DFT results

crystal & symmetry & method & remark & energy of mixing from Pb3SSe2 and Pb3STe2 in the I4/mmm structure [meV/atom] \\
\hline
Pb$_6$S$_2$Te$_3$Se & Amm2 & PBEsol & doubtful: the cell and its end members may not have kept one structure & 11.80 \\